First-principles data

Within HSE06, iron on the lanthanum site in A-type La<sub>2</sub>O<sub>3</sub> (charge +2, spin 7/2, about Cs symmetry, nucleus: La with 8 O at 2.35 to 2.85 Å, 4.2 Å from the atom with the most spin) (remark: hardly checked against measurements for such a metal; the isotropic part lacks core polarization) is found to have an A<sub>iso</sub>(¹³⁹La) of -3.47 MHz and an anisotropic ¹³⁹La hyperfine coupling constant b (A∥ = a + 2b) of -0.11 MHz.